DFT results

We ran rev-vdW-DF2 on H2O adsorbate on NbSi2(10-12), Si-terminated (remark: this method missed its lab check) and found that its E_ads (negative if bound) is -0.47 eV.
We ran RPBE//rev-vdW-DF2 on the reaction Ru(EtCp)2* → Ru(cyclo[C(CHCH3)CHCHCHCH])(EtCp)* + H* on Ru(0001) precovered with 0.6 (EtCp) per nm² (1.59 nm² cell) (remark: any barrier to entering the layer is left out) and found that its E_TS − E(gas-phase reactant) is 1.62 eV.
We ran rev-vdW-DF2//r2SCAN+rVV10 on the reaction Mo(CO)6 → Mo(CO)5* + CO* on bare cubic TaN(100), distorted (1.54 nm² cell) (remark: not checked against measurements; a structure isn't fully relaxed; its electronic state is in doubt; the ideal slab's distortion is peculiar to this cell) and found that its adsorbed-product state energy with respect to the isolated reactants is -2.44 eV.
We ran PBE0-D3(BJ) on gaseous V(O)Me3 and found that its molecular dipole moment is 2.36 D, its HOMO level is -8.24 eV, its calculated HOMO–LUMO gap is 6.10 eV, its zero-point energy (ZPE) is 281.9 kJ mol⁻¹, its S⦵(298 K) is 385 J/(mol K) and its harmonic frequency of the mode with the highest IR intensity is 1127 cm-1.